{"formula": "Ti3Mo2Co", "sg": "P4/mmm", "case": "neutral Ti on the Co site (Ti(Co)), 24-atom cell", "xc": "DFT-PBEsol", "density of electronic states g(E) within roughly 0.4 eV on either side of the Fermi level [states/eV per atom]": 1.137, "maximum site-projected spin moment [Bohr magnetons]": 0.000}
{"formula": "Mn2FePt2Ni7", "sg": "Cmmm", "case": "neutral vacancy on the Mn sublattice (V(Mn)), 24-atom cell", "xc": "DFT-r2SCAN", "density of electronic states g(E) within roughly 0.4 eV on either side of the Fermi level [states/eV per atom]": 0.685, "spin polarisation near the Fermi level [%]": -43.96, "M_tot per cell [Bohr magnetons]": 28.32, "maximum site-projected spin moment [Bohr magnetons]": 3.772}
{"formula": "AuIn2", "sg": "Fm-3m", "case": "Si substituting for Au, 1 in 8", "xc": "AM05", "density of electronic states g(E) within roughly 0.4 eV on either side of the Fermi level [states/eV per atom]": 0.342}
{"formula": "Pt7Ni5", "sg": "P2/m", "xc": "optPBE-vdW", "density of electronic states g(E) within roughly 0.4 eV on either side of the Fermi level [states/eV per atom]": 1.534, "spin polarisation near the Fermi level [%]": -32.91, "maximum site-projected spin moment [Bohr magnetons]": 0.676}
{"formula": "Ni2CuIn2", "sg": "P-3m1", "xc": "SOGGA11", "density of electronic states g(E) within roughly 0.4 eV on either side of the Fermi level [states/eV per atom]": 0.621}
{"formula": "Sc2Pd9Te", "sg": "P4/mmm", "case": "Pt substituting for Pd (Pt(Pd)) (site 4 of 4), 11.1% Pt", "xc": "DFT-PBEsol", "density of electronic states g(E) within roughly 0.4 eV on either side of the Fermi level [states/eV per atom]": 0.620}
{"formula": "4H hexagonal perovskite BaCrO3", "case": "neutral vacancy on the Ba sublattice (V(Ba)) (site 1 of 2), 40-atom cell", "xc": "DFT-HSE06", "remark": "not the ground state; doubtful: the average over energy may be far from the value at the Fermi level itself, and can even change the other way", "density of electronic states g(E) within roughly 0.4 eV on either side of the Fermi level [states/eV per atom]": 0.085}
{"formula": "Ba2CuO3", "sg": "Immm", "case": "N substituting for O (next to 2 Cu), 6.67% N", "xc": "DFT-PBEsol", "density of electronic states g(E) within roughly 0.4 eV on either side of the Fermi level [states/eV per atom]": 0.203}
{"formula": "Ca2Rh4NiB4", "sg": "Fmmm", "xc": "DFT-r2SCAN", "remark": "doubtful: the average over energy may be far from the value at the Fermi level itself, and can even change the other way", "density of electronic states g(E) within roughly 0.4 eV on either side of the Fermi level [states/eV per atom]": 0.172}
{"formula": "SrAu3Zn2", "sg": "P6/mmm", "case": "Li substituting for Zn, 25% Li", "xc": "AM05", "remark": "doubtful", "density of electronic states g(E) within roughly 0.4 eV on either side of the Fermi level [states/eV per atom]": 0.376}
{"formula": "RhPt3Al4", "sg": "R3", "case": "Zn substituting for Al (Zn(Al)) (next to 6 Al, 5 Pt and 2 Rh), 1 in 16", "xc": "MS0", "density of electronic states g(E) within roughly 0.4 eV on either side of the Fermi level [states/eV per atom]": 0.427}
{"formula": "SmTlS2", "sg": "R-3m", "xc": "DFT-r2SCAN", "density of electronic states g(E) within roughly 0.4 eV on either side of the Fermi level [states/eV per atom]": 0.613, "spin polarisation near the Fermi level [%]": 84.25, "maximum site-projected spin moment [Bohr magnetons]": 5.183}